NiClBr, atomically thin sheet, bilayer, parallel stacking, Cl over Ni
functional: LDA
largest atomic spin magnetic moment: 1.334 Bohr magnetons

Sb2FeGaO6 [R3]
functional: PBE+rVV10L+U
remark: not the ground state
largest atomic spin magnetic moment: 4.259 Bohr magnetons

VTeSe, atomically thin sheet
functional: HSE06
largest atomic spin magnetic moment: 1.302 Bohr magnetons

TiGaAl₂Sb₂As₂ [P-4m2], superlattice with 2/2 periodicity
functional: PBE
largest atomic spin magnetic moment: 0.793 Bohr magnetons

Ti₂CoRuPt₂Cu₂ [Pmmm], superlattice with 1/1 periodicity
functional: MS2
largest atomic spin magnetic moment: 1.050 Bohr magnetons